Calculated properties

## zinc blende GaN (space group F$\bar{4}$3m), biaxially strained by +2.4% in the (110) plane, cell otherwise fixed
DFT (PBE) results
energy relative to the unstrained structure: 17.12 meV atom⁻¹
⟨σ$_{∥}$⟩ (tension positive): 9.077 GPa

## Sr2TiNbO6 (space group I4/m), +1.5% biaxial strain in the (001) plane
MACE-MPA-0 (machine-learned potential) results
energy relative to the unstrained structure: 5.133 meV atom⁻¹
⟨σ$_{∥}$⟩ (tension positive): 4.189 GPa

## potassium copper aluminum fluoride (K$_{4}$CuAlF$_{8}$) (space group C2/m), under biaxial strain of -2% in the (001) plane
DFT (PBEsol) results
energy relative to the unstrained structure: 4.382 meV atom⁻¹
⟨σ$_{∥}$⟩ (tension positive): -1.977 GPa

## niobium phosphide (NbP) (space group I4$_{1}$md), under biaxial strain of -0.5% in the (001) plane
r2SCAN meta-GGA results
energy relative to the unstrained structure: 1.032 meV atom⁻¹
⟨σ$_{∥}$⟩ (tension positive): -1.997 GPa

## ordered W$_{0.5}$Mo$_{0.5}$SeTe (space group P3m1), ε_[1$\bar{1}$00] = -1.6%, uniaxial
PBE+D3(BJ) results
energy relative to the unstrained structure: 2.871 meV atom⁻¹
uniaxial stress (tension positive): -2.643 GPa

## cristobalite-type GeO$_{2}$ (space group P4$_{1}$2$_{1}$2), +1% uniaxial deformation along [110], cell otherwise fixed
SevenNet-0 (machine-learned potential) results
energy relative to the unstrained structure: 0.162 meV atom⁻¹
uniaxial stress (tension positive): 0.334 GPa

## tetragonal PtS, under biaxial strain of +0.75% in the (001) plane
GFN1-xTB (tight binding) results
remark: doubtful: it relaxed to a cell whose proportions differ from the given one's by over 8%
energy relative to the unstrained structure: 0.500 meV atom⁻¹
⟨σ$_{∥}$⟩ (tension positive): 0.597 GPa

## magnesium lanthanum tungsten oxide (MgLa$_{2}$WO$_{6}$) (space group R$\bar{3}$), under biaxial strain of +2.4% in the (11$\bar{2}$0) plane
PET-OMat-S (machine-learned potential) results
energy relative to the unstrained structure: 0.497 meV atom⁻¹
⟨σ$_{∥}$⟩ (tension positive): 2.235 GPa

## intermetallic K$_{4}$AgAuBi$_{2}$ (space group C2/m), under biaxial strain of +1% in the (100) plane
PBE+D3(BJ) results
energy relative to the unstrained structure: 0.586 meV atom⁻¹
⟨σ$_{∥}$⟩ (tension positive): 0.265 GPa

## ordered WS$_{0.75}$Se$_{1.25}$ (space group Cm), ε_[010] = -3%, uniaxial
PBE+D3(BJ) results
energy relative to the unstrained structure: 12.56 meV atom⁻¹
uniaxial stress (tension positive): -7.205 GPa

## Ga5AlP4As2 (space group Cm), -1.5% biaxial strain in the (100) plane
DFT (PBEsol) results
energy relative to the unstrained structure: 4.130 meV atom⁻¹
⟨σ$_{∥}$⟩ (tension positive): -2.051 GPa

## ordered AlSb$_{0.75}$P$_{0.25}$ (space group P$\bar{4}$3m), ε_[111] = +1%, uniaxial
MACE-MPA-0 (machine-learned potential) results
energy relative to the unstrained structure: 0.775 meV atom⁻¹
uniaxial stress (tension positive): 0.911 GPa

## CaK$_{2}$C$_{2}$O$_{6}$ (space group R$\bar{3}$m), biaxially strained by -1.5% in the (0001) plane, cell otherwise fixed
PET-OMAD-S (machine-learned potential) results
energy relative to the unstrained structure: 3.224 meV atom⁻¹
⟨σ$_{∥}$⟩ (tension positive): -2.648 GPa

## ordered Rb$_{0.6}$Na$_{0.4}$Br (space group I4/mmm), under biaxial strain of +4.5% in the (001) plane
PET-MAD-S 1.6+D3(BJ) (machine-learned potential) results
energy relative to the unstrained structure: 16.01 meV atom⁻¹
⟨σ$_{∥}$⟩ (tension positive): 1.422 GPa

## Ga$_{3}$In$_{2}$AsN$_{4}$ (space group P1), ε_[001] = +2.4%, uniaxial
GFN1-xTB (tight binding) results
energy relative to the unstrained structure: 2.899 meV atom⁻¹
uniaxial stress (tension positive): 2.470 GPa

## InSbSe$_{3}$ (space group R3m), under biaxial strain of -1.5% in the (0001) plane
MACE-MPA-0+D3(BJ) (machine-learned potential) results
energy relative to the unstrained structure: 3.436 meV atom⁻¹
⟨σ$_{∥}$⟩ (tension positive): -1.469 GPa

## cobalt nickel silicide (CoNi$_{2}$Si$_{6}$) (space group Immm), under biaxial strain of -1.5% in the (001) plane
GFN1-xTB (tight binding) results
energy relative to the unstrained structure: 3.194 meV atom⁻¹
⟨σ$_{∥}$⟩ (tension positive): -2.338 GPa

## ordered Sr$_{0.5}$Ca$_{0.5}$TaO$_{3}$ (space group Imm2), under biaxial strain of -2.4% in the (001) plane
PET-OMAD-S (machine-learned potential) results
energy relative to the unstrained structure: 11.49 meV atom⁻¹
⟨σ$_{∥}$⟩ (tension positive): -6.354 GPa

## molybdenum nitride (MoN) (space group P6$_{3}$/mmc), under biaxial strain of -0.8% in the (10$\bar{1}$0) plane
PET-OMat-S (machine-learned potential) results
energy relative to the unstrained structure: 2.791 meV atom⁻¹
⟨σ$_{∥}$⟩ (tension positive): -5.661 GPa

## SiO2 (space group P6222), +3% biaxial strain in the (11-20) plane
PET-OMat-S (machine-learned potential) results
energy relative to the unstrained structure: 16.51 meV atom⁻¹
⟨σ$_{∥}$⟩ (tension positive): 6.267 GPa

## 2H-Si$_{0.5}$Ge$_{0.5}$, under biaxial strain of -2.4% in the (0001) plane
DFT (PBEsol) results
energy relative to the unstrained structure: 16.66 meV atom⁻¹
⟨σ$_{∥}$⟩ (tension positive): -5.369 GPa

## scandium aluminum nitride (Sc$_{5}$AlN$_{6}$) (space group C2/m), under biaxial strain of -0.8% in the (001) plane
DFT (PBE) results
energy relative to the unstrained structure: 2.037 meV atom⁻¹
⟨σ$_{∥}$⟩ (tension positive): -3.527 GPa

## Al2GeSiO7 (space group Cm), -1.5% biaxial strain in the (001) plane
DFT (PBEsol) results
energy relative to the unstrained structure: 4.533 meV atom⁻¹
⟨σ$_{∥}$⟩ (tension positive): -4.414 GPa

## intermetallic Fe$_{2}$CoPd (space group P4/mmm), under biaxial strain of -1.5% in the (001) plane
EAM (force field) results
energy relative to the unstrained structure: 0.692 meV atom⁻¹
⟨σ$_{∥}$⟩ (tension positive): -0.692 GPa